{"compound": "orthorhombic WMo2", "space_group": "Cmmm", "method": "r2SCAN", "colour CIELAB (L*)": 80, "colour CIELAB (a*)": 1, "colour CIELAB (b*)": -1, "colour CIELAB (C*)": 1}